Task: estimate the r2SCAN + T-matrix and Boltzmann transport result for Sn-site W in rutile SnO2 (P4_2/mnm) (charge state +2, free-carrier scattering neglected, directionally averaged) (remark: this method missed its lab check on dopants that give free carriers; the defect's scattering is probably a little low; the change in the bonds probably reaches beyond the atoms calculated).
Answer: defect concentration at which κ_latt(300 K) is 10% below its defect-free value 1.9e+19 per cm³ and defect concentration at which κ_latt(300 K) is 50% below its defect-free value 3e+20 per cm³

Q: What does DFT-r2SCAN give for Al-site Zr in aluminum nitride (AlN) (spin state with total moment 0 μB for defect charge +1 and 1 μB for defect charge 0) (remark: such values missed their lab check)?
A: The emission bandwidth at 0 K for hole capture by a center of charge 0 is 0.50 eV.

Task: estimate the scalar-relativistic CCSD(T) result for an isolated pair of neutral Co and Pb atoms (lowest electronic state found, head-on collision, by centre-of-mass energy) (remark: not checked against measurements; lacks spin-orbit coupling, which matters here; less sure, as one determinant describes the pair poorly).
Answer: minimum approach distance at an energy of 1 eV 1.957 Å, minimum approach distance at an energy of 3 eV 1.849 Å and minimum approach distance at an energy of 10 eV 1.653 Å

Q: What does DFT-HSE06 give for an O vacancy near the interface of SiO2 on Si3N4 (layer: amorphous SiO2, distance from interface 1: 2.7 Å, bonded atoms: 2 Si) (remark: one site in one model; this method missed its lab check)?
A: The trap energy ET − EV for the +2/+1 transition, with respect to the a-Si3N4 valence band is 0.81 eV, the separation between the amorphous Si3N4 conduction-band edge and the +2/+1 trap level, EC − Et is 3.63 eV, the trap energy ET − EV for the +2/+1 transition, with respect to the a-SiO2 valence band is 3.22 eV, the separation between the amorphous SiO2 conduction-band edge and the +2/+1 trap level, EC − Et is 4.25 eV, the trap energy ET − EV for the +1/0 transition, with respect to the a-Si3N4 valence band is 1.11 eV and the separation between the amorphous Si3N4 conduction-band edge and the +1/0 trap level, EC − Et is 3.33 eV.

Task: estimate the detailed balance with unit sticking on rev-vdW-DF2 result for NHNH* on Mo(321) (remark: this method missed its lab check on binding energies).
Answer: log10 k_des (s⁻¹) at 200 °C -20.3, log10 k_des (s⁻¹) at 300 °C -13.7 and log10 k_des (s⁻¹) at 400 °C -9.2

Q: What does DFT-r2SCAN give for the I2 stacking fault on (0001) in Ru (P6_3/mmc) (ε⊥ = +3% (tension positive), energies as enthalpies at the resulting constant normal stress) (remark: rough)?
A: The excess volume per unit fault area, ΔV/A is 0.09 Å.

Task: estimate the r2SCAN+rVV10 result for a Br atom (in Br3Ti; bonded to Ti) of reacted TiBr4 (split into Br3Ti (on Si) and Br (on Si)) on bare (100)-oriented silicon surface with asymmetric dimers in a primitive (2×2) pattern (0.85 nm⁻² coverage) (remark: other products may be lower).
Answer: bond length d(Br-Ti) 2.35 Å and Δz above the uppermost heavy atom of the adsorbate-free surface 3.7 Å

Task: estimate the DFT-PBEsol result for Zr-substituted perovskite BaTiO3 (5 Zr on Ti sites per 8 formula units) (one quasi-random cell, stress-free, space group Pm) (remark: not checked against measurements; functionals give different space groups).
Answer: lowest zone-centre optical mode frequency (40-atom cell, LO–TO splitting neglected) 68 1/cm and Gamma-point frequency of the top optical branch (40-atom cell, nonanalytic term omitted) 817 1/cm

Q: What does r2SCAN+rVV10 give for HfCp2Me2 adsorbed on Co(0001), with a full layer of H in fcc hollows (adsorbed as the whole molecule, 1.19 per square nanometre) (remark: not checked against measurements)?
A: The E_slab+ads − E_slab − E_ads,free is -0.73 eV.

Q: What does DFT-r2SCAN give for ZnO (P63mc) with Lu on 2.78% of the Zn sites (1.2×10²¹ cm⁻³) (periodic array of neutral dopants, at the undoped r2SCAN lattice, no spin-orbit coupling) (remark: not checked against measurements)?
A: The electron–dopant coupling strength (RMS matrix element × cell volume, Δk = 0.60 Å⁻¹, 1.05 eV from the CB edge) is 21 eV Å³.

Q: What does optB88-vdW on rev-vdW-DF2 geometries give for an ordered monolayer of the alkyne C10H18 (R-C≡CH → RCC* + ½ H2, R = octyl) on uncoated TiN(100) substrate (4.48 molecules per square nanometre, with 2 in the computational cell) (remark: not checked against measurements)?
A: The ΔE_rxn per molecule (vs uncoated surface + gas, negative if favourable) is -1.29 eV.

Q: What does DFT-r2SCAN give for Y-site Si in cubic Y2O3 (Ia-3) (+1 charge state, on the yttrium site with 6 oxygen neighbors between 2.25 and 2.33 Å)?
A: The mean Bader charge per atom for 4 O atoms lying 1.7 Å from the defect center is -1.59 e, the mean Bader charge per atom for 2 O atoms lying 3.0 Å from the defect center is -1.42 e, the q_Bader(Y) for one atom 3.5 Å from the defect center is 2.20 e, the q_Bader(Y) for one atom 3.6 Å from the defect center is 2.20 e, the mean Bader charge per atom for 6 Y atoms lying 3.7 Å from the defect center is 2.21 e and the mean Bader charge per atom for 2 Y atoms lying 3.8 Å from the defect center is 2.21 e.

Task: estimate the LAK + Boltzmann transport result for Si-terminated MnP-type NiSi(001) under a thin melt-quenched Al2O3 layer (layer areal density 49 atoms nm⁻², mean over 2 realizations, cleaved with the outermost plane 0.59 Å above the underlying (Ni) plane, surface cell of 103 Å²) (remark: the same calculation in r2SCAN missed its lab check on pure metals; a learned potential made the layer; the bare face reconstructs in this cell).
Answer: non-specularity 1 − p of electron scattering (0 if specular) 0.712, resistivity increase due to surface scattering times film thickness, per surface, for thick films, averaged over the direction of current flow 12.77 μΩ cm nm, (ρ − ρ_bulk)·d per surface of a thick film, current parallel to [010] 19.21 μΩ cm nm and (ρ − ρ_bulk)·d per surface of a thick film, current parallel to [100] 6.41 μΩ cm nm

Task: estimate the r2SCAN-D4//ωB97X-D3(BJ) result for the gas-phase dissociative ionization e⁻ + V(NMe2)4 → V(NMe2)3 + NMe2⁺ + 2 e⁻ (remark: not checked against measurements; a ground state's spin is unsure; the ion is taken intact, though it has a lower isomer).
Answer: thermochemical threshold Eth(0 K) 11.64 eV

Task: estimate the scalar-relativistic r2SCAN result for an isolated pair of neutral O and Ga atoms (lowest electronic state found, spin-unrestricted).
Answer: expectation value of the total spin-squared operator S² at r = 0.125 Å 0.75, expectation value of the total spin-squared operator S² at r = 0.15 Å 0.75, expectation value of the total spin-squared operator S² at r = 0.2 Å 0.75, expectation value of the total spin-squared operator S² at r = 0.25 Å 0.75, expectation value of the total spin-squared operator S² at r = 0.3 Å 0.75 and expectation value of the total spin-squared operator S² at r = 0.35 Å 0.75

Task: estimate the HSE06 on r2SCAN+rVV10 geometries result for antipolar orthorhombic (Pbca) HfO2 with Gd on 12.5% of the cation sites and compensating vacancies on 3.12% of the O sites (stress-free, one quasi-random Hf28Gd4O62 cell) (remark: not checked against measurements).
Answer: energy relative to the polar o-phase (Pca2_1) -0.4 meV per formula unit

Q: What does DFT-r2SCAN give for a Ga atom (neighbours O at 1.87, 1.90, 1.96, 1.96 and 2.02 Å; nearest metal In at 2.95 Å; 4.26 Å from the defect) at interstitial H (charge 0; as H on metal; nearest metals Zn at 1.8 Å, Ga at 2.7 Å, Zn at 2.8 Å, Ga at 3.1 Å and Ga at 3.2 Å) in amorphous InGaZnO4 generated with a cooling rate of 3 K/ps (remark: a learned potential made the glass; this method's Ga and In couplings were 30 to 70% too small in two measured radicals; the isotropic part lacks core polarization; this form is never the stable one in HSE06)?
A: The A_iso(⁶⁹Ga) is 6.0 MHz, the ⁶⁹Ga hyperfine tensor eigenvalue closest to zero is 3.5 MHz, the intermediate-magnitude principal component of the gallium-69 hyperfine interaction is 3.6 MHz and the principal ⁶⁹Ga hyperfine coupling constant of largest magnitude is 10.8 MHz.

Task: estimate the r2SCAN+rVV10 result for SrTiO3 perovskite (2 N_O + 1 O vacancy per 4 f.u.) (zero-stress geometry in P1, lowest-energy atomic arrangement found, axes chosen so that apc ≤ bpc ≤ cpc) (remark: this method missed its lab check; the cell is polar, so this may be a frozen ferroelectric's response; omits the quantum motion that keeps real SrTiO3 non-polar).
Answer: soft-mode frequency along the a axis 168 1/cm, soft-mode frequency along the b axis 86 1/cm, frequency of the soft mode polarized along c 86 1/cm, soft-mode fraction of the ionic dielectric constant along a 0.14, relative contribution of the soft mode to the lattice dielectric constant along b 0.15 and relative contribution of the soft mode to the lattice dielectric constant along c 0.17

Q: What does PBE0-D3(BJ)//ωB97X-D3(BJ) give for the gas-phase dissociative electron attachment e⁻ + SiH2(SMe2) → SiH2⁻ + Me2S (remark: not checked against measurements)?
A: The thermochemical threshold Eth(0 K) is 0.07 eV.

Task: estimate the DFT-PBEsol result for antisite Si on the Ti sublattice in C54 TiSi2 (Fddd) (remark: not checked against measurements).
Answer: formation energy relative to the unstrained crystal at -1.5% hydrostatic volume strain -6 meV, formation energy relative to the unstrained crystal at +1.5% hydrostatic volume strain -5 meV, strain-induced change in formation energy, (001) biaxial strain of -2% -158 meV, strain-induced change in formation energy, (001) biaxial strain of +2% 58 meV, ΔEf at -1% strain under uniaxial stress along [100] -53 meV and ΔEf at +1% strain under uniaxial stress along [100] 35 meV

Task: estimate the r2SCAN+rVV10 result for (cyclopentadienyl)tris(dimethylamido)hafnium adsorbed on a full inhibitor layer of trichloro(propyl)silane (bound by Si(nPr)Cl3 → SiC3H7Cl2* + Cl*; 2.0 per nm²) on bare Cu(111) surface (in-plane cell area 1.48 nm²).
Answer: closest H···Cl contact, H of the molecule to Cl of an inhibitor 2.86 Å, vertical distance of the precursor's Hf above the undisturbed layer's highest heavy atom 2.4 Å and net Bader charge of the adsorbed molecule 0.05 e

Q: What does ωB97M-V//ωB97X-D3(BJ) give for the gas-phase dissociative electron attachment e⁻ + i-C4H10 → iPr⁻ + CH3 (parent molecule: isobutane) (remark: not checked against measurements)?
A: The thermochemical threshold Eth(0 K) is 3.98 eV.

Task: estimate the r2SCAN+rVV10 + SOC result for free-standing h-BN monolayer with an Ag adatom (remark: such values missed their lab check).
Answer: (+/0) level relative to the valence band maximum 0.51 eV, vacuum-referenced (+1/0) charge transition level -5.53 eV, (0/-) level relative to the valence band maximum 4.16 eV and vacuum-referenced (0/-1) charge transition level -1.88 eV

Task: estimate the rev-vdW-DF2 result for free-standing 2H-MoS2 monolayer with Cl at the S site (remark: a further charge may be stable).
Answer: thermodynamically stable charge state with the Fermi level at mid-gap 1 e

Task: estimate the transition-state theory on rev-vdW-DF2//r2SCAN+rVV10 result for the reaction [C6H5S]* + Mo(CO)6 → [C6H5S]Mo(CO)5* + CO at a full inhibitor layer of benzenethiol (bound by PhSH + NH2* → C6H5S* + NH3; 3.4 per nm²) on amorphous Si3N4 with 4.3 NH2 and 4.3 NH per 100 Å² of surface (1.16 nm² supercell, gas pressure 10 Pa) (remark: not checked against measurements; an unconfirmed saddle; its edge-sharing tetrahedra may be unusually reactive; one patch of a glass that a learned potential made; the separated products may be too high; the slab has a lower form; with estimated vibrations).
Answer: log10 of the net turnover frequency in s⁻¹ at 150 °C, neglecting competing reactions -30.1, log10 of the net turnover frequency in s⁻¹ at 250 °C, neglecting competing reactions -24.4 and log10 of the net turnover frequency in s⁻¹ at 350 °C, neglecting competing reactions -20.5

Task: estimate the HSE06 + one-dimensional multiphonon theory result for Hf-site Ir in monoclinic HfO2 (P2_1/c) (spin state with total moment 1 μB for defect charge 0 and 0 μB for defect charge -1) (remark: the host also self-traps holes; from an extrapolated curve; other routes probably dominate; such values missed their lab check badly, and real capture can be far faster).
Answer: direct multiphonon hole capture cross-section at room temperature, charge state -1 6.2e-24 cm², direct multiphonon hole capture cross-section at 150 K, charge state -1 1.4e-24 cm², direct multiphonon hole capture cross-section at 450 K, charge state -1 5.2e-23 cm², nonradiative hole capture coefficient at room temperature, direct multiphonon emission, for a centre initially in charge state -1 4.1e-17 cm³/s and thermal activation energy of σp near 300 K, hole capture by the defect in charge state -1 0.11 eV

Task: estimate the DFT-r2SCAN result for P42/nmc tetragonal ZrO2 containing 6.25% titanium on the metal sites (in-plane cell vectors of the polar phase's (111) plane scaled by 0% biaxial strain, own orientation of lowest energy, one special quasi-random Zr30Ti2O64 cell) (remark: not checked against measurements).
Answer: minimum pseudocubic lattice parameter 5.092 Å, intermediate pseudocubic lattice parameter 5.100 Å and largest pseudocubic lattice parameter 5.242 Å

Q: What does scalar-relativistic Hartree-Fock give for the isolated neutral F–Au diatomic system (collision: head-on, energy: CM frame, electronic state: lowest found) (remark: not checked against measurements)?
A: The minimum approach distance at an energy of 1000 eV is 0.511 Å and the minimum approach distance at an energy of 3000 eV is 0.3476 Å.

Q: What does r2SCAN+rVV10 give for a stack of MoS2, MoS2 and WS2 (bottom to top) in AbA CaC AbA stacking (sites lettered from the bottom, anions in capitals, strained to a common lattice) (remark: not checked against measurements)?
A: The interlayer distance between the facing atomic planes of layers 1 and 2 from the bottom is 3.104 Å and the interlayer distance between the facing atomic planes of layers 2 and 3 from the bottom is 3.123 Å.

Task: estimate the DFT-r2SCAN result for interstitial O in a stack of monoclinic HfO2(010) between TiN(001) electrodes with 7.5 more O per nm² (9.9 Å from the electrode's outer plane at interface 2, in the monoclinic HfO2, 9.4×10¹³ per cm²) (remark: one site in one model; a lone defect's would differ; only one void was searched; not checked against measurements).
Answer: E_f at the electrode's EF (O2 molecule reference) -0.12 eV

Task: estimate the RPBE//rev-vdW-DF2 result for CH2C* dissociation to CHC* + H* on Ni-terminated δ-Ni2Si(100) (cell axes ordered b < a < c) (remark: not checked against measurements).
Answer: ΔrE for separately adsorbed species 0.57 eV

Q: What does ωB97M-V//PBE0-D3(BJ) give for the gas-phase reaction Sc(MeCp)3 → Sc(cyclo[C(CH2)CHCHCHCH])(MeCp) + cyclo[C(CH3)CHCH2CHCH] (remark: not checked against measurements)?
A: The 298 K enthalpy of reaction is 201.3 kJ mol⁻¹.